Computed values

We ran a learned potential, in random cells that it relaxed and DFT didn't on CdLaPt₄ (F-43m) (pair: Cd La) and found that its E_ord (MLIP energies, cells relaxed with the MLIP and not DFT) is 84 meV/atom.